First-principles data

## a-InGaZnO (In:Ga:Zn = 4:1:1), O atom (bonded to 3 In and 1 Ga; 3.28 Å from the defect) at interstitial H (charge +1; as a hydroxyl; nearest metals In at 2.4 Å, In at 2.8 Å, In at 2.8 Å, In at 2.9 Å and Ga at 3.0 Å)
LAK on r²SCAN geometries results
remark: such values missed their lab check; a learned potential made the glass
electric quadrupole coupling constant C_Q of the O-17 nucleus: 2.32 MHz

## a-InGaZnO (In:Ga:Zn = 3:2:1), O atom (bonded to 2 In and 1 Zn; 2.92 Å from the defect) at an O vacancy holding one H (charge +1; as H on metal; the missing O was bonded to 3 In and 1 Ga; nearest metals Ga at 2.1 Å, In at 2.2 Å, In at 2.3 Å, In at 2.6 Å and Zn at 3.6 Å)
LAK on r²SCAN geometries results
remark: such values missed their lab check; a learned potential made the glass
electric quadrupole coupling constant C_Q of the O-17 nucleus: 5.28 MHz

## amorphous gallium zinc oxide with an atomic Ga:Zn ratio of 1:5, O atom (bonded to 4 Zn; 3.58 Å from the defect) at interstitial H (charge -1; as a hydroxyl; nearest metals Ga at 2.4 Å, Zn at 2.5 Å, Zn at 2.5 Å, Zn at 2.6 Å and Zn at 3.0 Å)
r2SCAN results
remark: such values missed their lab check; a learned potential made the glass; it may ionize in a larger cell; metals trap two of the electrons, and in HSE06 such forms are almost never as stable as charge +1; includes a lasting rearrangement of the glass
electric quadrupole coupling constant C_Q of the O-17 nucleus: 1.75 MHz
quadrupolar asymmetry: 0.61

## a-InGaZnO (In:Ga:Zn = 5:1:6), O atom (bonded to 1 In, 1 Ga and 2 Zn; 3.04 Å from the defect) at an O vacancy (charge +2; the missing O was bonded to 3 In and 1 Zn; nearest metals In at 2.4 Å, In at 2.5 Å, Zn at 2.7 Å, In at 2.9 Å and Zn at 3.1 Å)
r2SCAN results
remark: such values missed their lab check; a learned potential made the glass
electric quadrupole coupling constant C_Q of the O-17 nucleus: 4.51 MHz
quadrupolar asymmetry: 0.23

## am-InGaZnO₄, O atom (bonded to 2 In and 1 Ga; 3.06 Å from the defect) at an O vacancy holding one H (charge -1; as H on metal; the missing O was bonded to 3 In and 1 Ga; nearest metals In at 1.6 Å, In at 1.8 Å, In at 2.2 Å, Zn at 3.5 Å and Ga at 3.6 Å)
LAK on r²SCAN geometries results
remark: such values missed their lab check; a learned potential made the glass; metals trap two of the electrons, and in HSE06 such forms are almost never as stable as charge +1
electric quadrupole coupling constant C_Q of the O-17 nucleus: 4.19 MHz

## amorphous indium gallium oxide with an atomic In:Ga ratio of 1:1, O atom (bonded to 3 In and 1 Ga at 1.87 to 2.52 Å), quenched, defect-free, sample ID 2
r2SCAN results
remark: such values missed their lab check; a learned potential made the glass; the sign means little, as η is near 1
electric quadrupole coupling constant C_Q of the O-17 nucleus: 2.57 MHz
quadrupolar asymmetry: 0.93

## amorphous In-Ga-Zn oxide (In:Ga:Zn = 1:3:2), O atom (bonded to 1 In and 3 Ga; 3.75 Å from the defect) at interstitial H (charge -1; as H on metal; nearest metals Zn at 1.7 Å, Zn at 2.1 Å, Ga at 2.5 Å, In at 3.2 Å and Zn at 3.4 Å)
r2SCAN results
remark: such values missed their lab check; a learned potential made the glass; usually not the lowest form at this charge
electric quadrupole coupling constant C_Q of the O-17 nucleus: 2.94 MHz
quadrupolar asymmetry: 0.88

## a-InGaZnO (In:Ga:Zn = 3:1:1), O atom (bonded to 1 In and 2 Ga; 2.70 Å from the defect) at an O vacancy holding one H (charge -1; as H on metal; the missing O was bonded to 2 In and 1 Zn; nearest metals Ga at 1.1 Å, Zn at 1.8 Å, Zn at 2.0 Å, In at 3.3 Å and Zn at 3.4 Å)
LAK on r²SCAN geometries results
remark: such values missed their lab check; a learned potential made the glass; it may ionize in a larger cell; metals trap two of the electrons, and in HSE06 such forms are almost never as stable as charge +1
electric quadrupole coupling constant C_Q of the O-17 nucleus: 5.53 MHz

## amorphous Ga-Zn oxide (Ga:Zn = 1:1), O atom (bonded to 2 Ga and 2 Zn; 2.64 Å from the defect) at an O vacancy (charge +2; the missing O was bonded to 1 Ga and 3 Zn; nearest metals Ga at 2.5 Å, Zn at 2.6 Å, Zn at 2.7 Å, Zn at 2.8 Å and Ga at 3.6 Å)
HSE06 on r²SCAN geometries results
remark: such values missed their lab check; a learned potential made the glass; includes a lasting rearrangement of the glass
electric quadrupole coupling constant C_Q of the O-17 nucleus: -4.74 MHz

## a-InGaZnO (In:Ga:Zn = 2:1:2), O atom (bonded to 3 In and 1 Zn; 3.08 Å from the defect) at interstitial H (charge -1; as H on metal; nearest metals In at 1.9 Å, In at 2.0 Å, Zn at 3.1 Å, Zn at 3.3 Å and Zn at 3.5 Å)
HSE06 on r²SCAN geometries results
remark: such values missed their lab check; a learned potential made the glass; usually not the lowest form at this charge; includes a lasting rearrangement of the glass
electric quadrupole coupling constant C_Q of the O-17 nucleus: -1.84 MHz

## a-InGaZnO (In:Ga:Zn = 10:1:1), O atom (bonded to 3 In; 2.63 Å from the defect) at an O vacancy holding one H (charge +1; as H on metal; the missing O was bonded to 4 In; nearest metals In at 2.2 Å, In at 2.2 Å, In at 2.5 Å, In at 3.1 Å and Zn at 3.4 Å)
LAK on r²SCAN geometries results
remark: such values missed their lab check; a learned potential made the glass
electric quadrupole coupling constant C_Q of the O-17 nucleus: 4.01 MHz

## amorphous indium zinc oxide with an atomic In:Zn ratio of 1:1, O atom (bonded to 3 In and 1 Zn; 2.72 Å from the defect) at interstitial H (charge +1; as a hydroxyl; nearest metals In at 2.3 Å, Zn at 2.5 Å, In at 2.6 Å, In at 2.6 Å and In at 2.9 Å)
LAK on r²SCAN geometries results
remark: such values missed their lab check; a learned potential made the glass
electric quadrupole coupling constant C_Q of the O-17 nucleus: 1.51 MHz

## amorphous gallium zinc oxide with an atomic Ga:Zn ratio of 2:1, O atom (bonded to 3 Ga; 3.20 Å from the defect) at an O vacancy holding one H (charge -1; as H on metal; the missing O was bonded to 2 Ga and 1 Zn; nearest metals Ga at 1.4 Å, Zn at 1.5 Å, Ga at 2.1 Å, Zn at 3.1 Å and Ga at 3.3 Å)
r2SCAN results
remark: such values missed their lab check; a learned potential made the glass; metals trap two of the electrons, and in HSE06 such forms are almost never as stable as charge +1
electric quadrupole coupling constant C_Q of the O-17 nucleus: 5.58 MHz
quadrupolar asymmetry: 0.30

## amorphous In-Ga-Zn oxide (In:Ga:Zn = 1:1:2), O atom (bonded to 2 Ga and 1 Zn at 1.84 to 1.97 Å) (the lower in coupling of 2 such), defect-free, quenched sample 5
LAK on r²SCAN geometries results
remark: such values missed their lab check; a learned potential made the glass
electric quadrupole coupling constant C_Q of the O-17 nucleus: 3.83 MHz

## amorphous indium gallium oxide with an atomic In:Ga ratio of 1:2, O atom (bonded to 1 In and 2 Ga; 3.67 Å from the defect) at interstitial H (charge -1; as a hydroxyl; nearest metals Ga at 2.5 Å, In at 2.6 Å, Ga at 2.7 Å, In at 2.7 Å and In at 3.5 Å)
LAK on r²SCAN geometries results
remark: such values missed their lab check; a learned potential made the glass; metals trap two of the electrons, and in HSE06 such forms are almost never as stable as charge +1; includes a lasting rearrangement of the glass
electric quadrupole coupling constant C_Q of the O-17 nucleus: 4.31 MHz

## a-InGaZnO (In:Ga:Zn = 2:1:1), O atom (bonded to 1 In, 1 Ga and 2 Zn; 3.34 Å from the defect) at an O vacancy holding one H (charge +1; as H on metal; the missing O was bonded to 3 In and 1 Zn; nearest metals Zn at 1.9 Å, In at 2.2 Å, In at 2.4 Å, In at 2.6 Å and In at 3.5 Å)
HSE06 on r²SCAN geometries results
remark: such values missed their lab check; a learned potential made the glass
electric quadrupole coupling constant C_Q of the O-17 nucleus: 2.62 MHz

## a-InGaZnO (In:Ga:Zn = 2:2:1), O atom (bonded to 1 In, 2 Ga and 1 Zn; 3.16 Å from the defect) at interstitial H (charge -1; as a hydroxyl; nearest metals Ga at 2.3 Å, In at 2.6 Å, In at 2.7 Å, Ga at 2.7 Å and In at 2.9 Å)
HSE06 on r²SCAN geometries results
remark: such values missed their lab check; a learned potential made the glass; the structure isn't a minimum in HSE06; metals trap two of the electrons, and in HSE06 such forms are almost never as stable as charge +1
electric quadrupole coupling constant C_Q of the O-17 nucleus: 2.94 MHz

## a-InGaZnO (In:Ga:Zn = 1:3:6), O atom (bonded to 1 In, 1 Ga and 1 Zn; 3.34 Å from the defect) at an O vacancy holding one H (charge -1; as H on metal; the missing O was bonded to 2 Ga and 2 Zn; nearest metals Ga at 1.3 Å, Zn at 1.8 Å, Zn at 2.0 Å, Zn at 3.1 Å and Ga at 3.6 Å)
HSE06 on r²SCAN geometries results
remark: such values missed their lab check; a learned potential made the glass; metals trap two of the electrons, and in HSE06 such forms are almost never as stable as charge +1; includes a lasting rearrangement of the glass
electric quadrupole coupling constant C_Q of the O-17 nucleus: 5.11 MHz

## a-InGaZnO (In:Ga:Zn = 3:1:2), O atom (bonded to 2 In and 2 Zn at 2.02 to 2.39 Å), quenched, defect-free, sample ID 5
LAK on r²SCAN geometries results
remark: such values missed their lab check; a learned potential made the glass
electric quadrupole coupling constant C_Q of the O-17 nucleus: 4.15 MHz

## amorphous In-Zn oxide (In:Zn = 1:3), O atom (of a hydroxyl; neighbours Zn at 2.01 Å (which has 4 O), Zn at 2.23 Å (4 O), Zn at 2.32 Å (4 O), In at 2.47 Å (6 O); H at 0.989 Å; 0.99 Å from the defect) at an O vacancy holding two H (charge +2; as one H on metal and a hydroxyl; the missing O was bonded to 2 In and 2 Zn; nearest metals Zn at 1.8 Å, Zn at 2.3 Å, In at 2.5 Å, In at 2.6 Å and Zn at 2.8 Å)
HSE06 on r²SCAN geometries results
remark: such values missed their lab check; a learned potential made the glass
electric quadrupole coupling constant C_Q of the O-17 nucleus: -5.46 MHz
quadrupolar asymmetry: 0.60

## a-InGaZnO (In:Ga:Zn = 5:1:3), O atom (bonded to 4 In at 2.12 to 2.17 Å), quenched, defect-free, sample ID 4
r2SCAN results
remark: such values missed their lab check; a learned potential made the glass
electric quadrupole coupling constant C_Q of the O-17 nucleus: -1.36 MHz
quadrupolar asymmetry: 0.11

## a-InGaZnO (In:Ga:Zn = 1:1:4), O atom (bonded to 1 In, 1 Ga and 1 Zn at 1.88 to 2.12 Å), quenched, defect-free, sample ID 4
r2SCAN results
remark: such values missed their lab check; a learned potential made the glass
electric quadrupole coupling constant C_Q of the O-17 nucleus: -3.96 MHz
quadrupolar asymmetry: 0.80